Formula, System, Theory, Remark, IR intensity per cell with the field normal to the surface [km/mol]
OH-terminated amorphous SiO2 (4.1 OH nm⁻²), "band of the O-H stretch of weakly hydrogen-bonded OH bonded to Si (one mode per cell) at the reacting site after the step O-H* + O-MoOCl3* → (O)2MoOCl2* + HCl (earlier: MoOCl4 binds at O-H and loses Cl as HCl), slab model with a cell area of 1.5 nm²", r2SCAN+rVV10, "not checked against measurements; one small patch, and a learned potential made the glass; the product may have lower forms", 3.3